Calculated properties

Q: What does r2SCAN+D3(BJ) give for Mg2Cu in No. 164 (lattice parameters set to Al2Cu values)?
A: The DOS near E_F (about ±0.2 eV) is 0.293 states/eV per atom.

Task: estimate the PBEsol result for La3Co2NiSn3 in P-62m.
Answer: DOS near E_F (about ±0.2 eV) 0.674 states/eV per atom, Hill shear modulus 44.06 GPa, aggregate Young's modulus Y (VRH) 114.3 GPa, elastic constant C11 140.4 GPa, elastic constant C12 62.32 GPa and elastic constant C13 73.35 GPa

Task: estimate the LDA result for W2TiSe6 in No. 187 (lattice parameters set to W2TiS6 values).
Answer: DOS near E_F (about ±0.2 eV) 0.219 states/eV per atom

Q: What does LDA give for ZrPb in No. 141?
A: The DOS near E_F (about ±0.2 eV) is 0.669 states/eV per atom and the average Fermi velocity is 3.766 10⁵ m/s.

Task: estimate the MS-PBEl result for WNi2 in No. 63 ((001)-plane biaxial strain: -1%).
Answer: DOS near E_F (about ±0.2 eV) 0.732 states/eV per atom

Q: What does PBEsol give for TiRh in No. 123 (+3% axial strain along [001] at fixed cross-section) (remark: doubtful: the average over energy may be far from the value at the Fermi level itself, and can even change the other way)?
A: The DOS near E_F (about ±0.2 eV) is 1.241 states/eV per atom.

Task: estimate the r²SCAN result for TiCu2Al4 in No. 166.
Answer: DOS near E_F (about ±0.2 eV) 0.295 states/eV per atom

Task: estimate the LDA result for Nb6MoRu in No. 139 (shear strain of +2.4% between the [110] and [001] directions).
Answer: DOS near E_F (about ±0.2 eV) 0.654 states/eV per atom

In experiments on Fe0.5Ni0.5 (alloy, Fm-3m), the ordered moment is 2.54 μB (single crystal, for Fe, 300 K, disordered, neutron scattering).
Task: estimate the LDA result for L10 NiFe.
Answer: DOS near E_F (about ±0.2 eV) 0.828 states/eV per atom, average Fermi velocity 3.629 10⁵ m/s, spin polarization around the Fermi energy 1.94 % and largest atomic spin magnetic moment 2.264 μ_B

Task: estimate the r²SCAN result for Ni2Co3Cu3Al2 in No. 6.
Answer: DOS near E_F (about ±0.2 eV) 0.668 states/eV per atom, spin polarization around the Fermi energy -51.11 % and largest atomic spin magnetic moment 2.033 μ_B

Task: estimate the vdW-DF-cx result for SrPdCuZn in R3m.
Answer: DOS near E_F (about ±0.2 eV) 0.408 states/eV per atom and average Fermi velocity 6.587 10⁵ m/s

Q: What does LDA give for URuGa5 in P4/mmm (remark: not the ground state)?
A: The DOS near E_F (about ±0.2 eV) is 0.915 states/eV per atom, the spin polarization around the Fermi energy is -1.92 % and the largest atomic spin magnetic moment is 1.086 μ_B.

Task: estimate the WC result for Pb2CGe in No. 160 (+1.5% axial strain along [0001] at fixed cross-section).
Answer: DOS near E_F (about ±0.2 eV) 0.257 states/eV per atom and average Fermi velocity 5.746 10⁵ m/s

Q: What does r²SCAN give for K2FeRuO6 in No. 160 (uniaxial strain ε = -0.5% along [0001])?
A: The DOS near E_F (about ±0.2 eV) is 0.161 states/eV per atom, the spin polarization around the Fermi energy is 14.84 %, the largest atomic spin magnetic moment is 1.707 μ_B, the E_strained − E_unstrained is 0.154 meV/atom and the σ (uniaxial, tension positive) is -0.365 GPa.

Q: What does LDA give for MoCo5 in Cmmm?
A: The DOS near E_F (about ±0.2 eV) is 1.499 states/eV per atom, the spin polarization around the Fermi energy is -8.28 % and the largest atomic spin magnetic moment is 0.780 μ_B.

Task: estimate the PBEsol result for SmCoSi in P4/nmm (at 9 GPa).
Answer: DOS near E_F (about ±0.2 eV) 2.824 states/eV per atom, spin polarization around the Fermi energy 76.20 % and largest atomic spin magnetic moment 5.436 μ_B